DFT results

At the HSE06+D3(BJ) level, a 2D sheet of GeAsSe shows a calculated lowest direct band-gap energy E_dir of 2.849 eV.
According to PET-MAD-S 1.6 (machine-learned potential), Au4CuAgSn6 in P3m1 (+0.5% [0001] uniaxial strain) has a V/N of 22 Å³ per atom.
At the MACE-MPA-0 (machine-learned potential) level, Hg6SeTe5 in P3m1 shows a formation energy per atom of -0.2 eV atom⁻¹.
According to DFT-LDA, WRu3O8 in Cmmm has a D(E) averaged from about 0.4 eV below to about 0.4 eV above EF of 0.516 states/eV per atom.